Simulation summary

Co₁₃Pd in Cm was studied in r²SCAN, where its density of electronic states g(E) within roughly 0.4 eV on either side of the Fermi level equals 0.832 states/eV per atom, its degree of spin polarisation around E_F equals -68.73 % and its largest local spin magnetic moment μ_spin equals 1.969 Bohr magnetons.

Within r²SCAN+SOC, K substituting for Ba in BaSr3Pd in Pm-3m (1 in 8) is found to have a density of electronic states g(E) within roughly 0.4 eV on either side of the Fermi level of 0.828 states/eV per atom.

A neutral Au monovacancy in Heusler Au₂InZr in Fm3̄m (32-atom supercell) was studied in r²SCAN-L, where its density of electronic states g(E) within roughly 0.4 eV on either side of the Fermi level equals 0.359 states/eV per atom.

Al at the Ga position (12-fold site) in Ga₅IrZr₃ in P31m (1-in-15 replacement) was studied in HSE06, where its density of electronic states g(E) within roughly 0.4 eV on either side of the Fermi level equals 0.326 states/eV per atom.

Within r²SCAN, Mo₆Se₈Y in R3̄ is found to have a density of electronic states g(E) within roughly 0.4 eV on either side of the Fermi level of 0.321 states/eV per atom.

A neutral Bi vacancy (site 3 of 4) in SrLa2Bi9 in P4/mmm (24-atom cell) was studied in r²SCAN+SOC, where its density of electronic states g(E) within roughly 0.4 eV on either side of the Fermi level equals 0.604 states/eV per atom.

Pb at the Sn position in Pd₅SeSn in P4/mmm (1-in-4 replacement) was studied in rev-vdW-DF2, where its density of electronic states g(E) within roughly 0.4 eV on either side of the Fermi level equals 0.585 states/eV per atom.

A neutral Fe-on-Zr antisite in Zr2Fe3Ni in R-3m (24-atom cell) was studied in GGA-PBEsol (remark: not the ground state), where its density of electronic states g(E) within roughly 0.4 eV on either side of the Fermi level equals 1.127 states/eV per atom, its degree of spin polarisation around E_F equals -22.56 % and its largest local spin magnetic moment μ_spin equals 2.512 Bohr magnetons.